{"compound": "PtIr2Sc4", "space_group": "R-3m, #166", "method": "DFT-PBEsol", "density of states within about 0.2 eV of the Fermi level [states/eV per atom]": 0.509, "shear modulus (Hill average) [GPa]": 55.06, "Young's modulus (Hill average) [GPa]": 145.6, "elastic constant C11 [GPa]": 209.4, "elastic constant C12 [GPa]": 103.6, "elastic constant C13 [GPa]": 102.6}
{"compound": "IrCoSi2", "space_group": "Pmn21", "system": "on the lattice of IrPdSi2", "method": "DFT-PBEsol", "density of states within about 0.2 eV of the Fermi level [states/eV per atom]": 0.807}
{"compound": "AgNi2Ta", "space_group": "P4/mmm, #123", "method": "DFT (LDA)", "density of states within about 0.2 eV of the Fermi level [states/eV per atom]": 1.068, "mean Fermi velocity [10⁵ m/s]": 2.391}
{"compound": "GaRhV2", "space_group": "P4/mmm, #123", "method": "WC", "density of states within about 0.2 eV of the Fermi level [states/eV per atom]": 1.079}